Sn3Si5 in No. 160, arsenic at the silicon position (AsSi) (site 4 of 5), +1.6% biaxial strain in the (0001) plane, 1/20 doping
functional: DFT-PBEsol
density of states within about 0.4 eV of the Fermi level: 0.104 states/eV per atom

KH3F4 in No. 167, neutral fluorine vacancy (VF) (next to 3 H), supercell of 32 atoms
functional: DFT-PBE
mean outward shift of the defect site's first shell of neighbours: -0.266 Å
largest shift of a host atom: 0.266 Å

PdAs2 in I4/mmm
functional: r²SCAN+rVV10
density of states within about 0.2 eV of the Fermi level: 0.397 states/eV per atom
mean Fermi velocity: 8.136 10⁵ m/s

C16 Zr2Ni in I4/mcm, (101) surface, 10.0 Å film
functional: DFT (r2SCAN)
surface energy: 1.86 J/m2

Mo4W in No. 87, (1 1 0) slab, 14.8-Å-thick slab
functional: PET-MAD-S 1.6 (machine-learned potential)
surface energy: 3.25 J/m2

AlB2-type TaB2, tungsten at the tantalum position (WTa), 1 out of 8
functional: PET-MAD-S 1.6 (machine-learned potential)
substitution energy: 1.82 eV

WTa3N4 in No. 187, vanadium at the tantalum position (site 2 of 2), 1 out of 12
functional: AM05
remark: doubtful: it includes the strain energy of another functional's geometry
substitution energy: -0.04 eV

beta-AlH3, neutral hydrogen vacancy (VH), supercell of 64 atoms
functional: r²SCAN+D3(BJ)
remark: doubtful
net spin moment of the cell: 1 μB

TiZrHfGeO8 in No. 82, neutral oxygen vacancy (VO) (next to 1 Ge), supercell of 24 atoms
functional: DFT-PBEsol
largest shift of a host atom: 0.323 Å

GeSi2N4 in No. 11, neutral nitrogen self-interstitial (N_i), 28-atom supercell, referenced to the pure elements
functional: DFT-PBE
remark: doubtful: it includes the strain energy of another functional's geometry
formation energy: 5.05 eV

Ca4PBiO in No. 107, neutral phosphorus self-interstitial (P_i), supercell of 35 atoms
functional: vdW-DF-cx
remark: doubtful: the moment doesn't fit the electron count, so bands are partly filled on this k-mesh
net spin moment of the cell: 0.795 μB
largest spin moment on one atom: 0.161 μB

Pt4Pd2Ge3 in No. 38, (0 1 0) slab, 17.4-Å-thick slab
functional: DFT (LDA)
work function: 5.32 eV